Calculated properties

Nb3Mo13 (Pm-3m), neutral Va(Mo) defect (site 1 of 4), supercell size: 32 atoms, chemical potential limit: Mo-rich by r²SCAN+D3(BJ) (remark: doubtful) -> E_f 4.21 eV
SnSi5C2Ge4 (P1), neutral Si vacancy (site 3 of 5), 24-atom cell, from the pure elements by PET-OMat-S (machine-learned potential) -> E_f 1.31 eV
SrScPt2In (I-4m2), neutral Va(Sc) defect, pure-element reservoirs, 25-atom supercell by PET-OMAD-S (machine-learned potential) -> E_f 2.09 eV
ordered Sn0.25Ge0.75Te (Pm), neutral Te(Ge) defect (site 2 of 3), pure-element reservoirs, 32-atom supercell by SevenNet-l3i5 (machine-learned potential) (remark: doubtful: it includes the strain energy of another functional's geometry) -> E_f 0.65 eV